Computed values

| crystal | space group | method | result |
|---|---|---|---|
| monoclinic ZnNi2O5 | C2/m | r2SCAN meta-GGA | elongation of the crystal's equilibrium form 1.06; flatness of the minimum-surface-energy crystal shape 1.55; fraction of the Wulff shape covered by the predominant {hkl} family 43 %; weighted surface energy of the Wulff shape 0.657 J m-2; E_f of a 5 nm nanoparticle -0.917 eV atom⁻¹; sphericity of the Wulff shape 0.82 |
| cubic ordered Sn0.125Ge0.875 | P-43m | r2SCAN+rVV10 | elongation of the crystal's equilibrium form 1; flatness of the minimum-surface-energy crystal shape 1; weighted surface energy of the Wulff shape 1.12 J m-2; E_f of a 5 nm nanoparticle 0.241 eV atom⁻¹; sphericity of the Wulff shape 0.98; relative area of the {100} form in the equilibrium morphology 5 % |